DFT results

PBEsol gives La6CoRhC8 (space group P-1) a mean distance from Rh to its 2 nearest neighbours of 1.968 Å.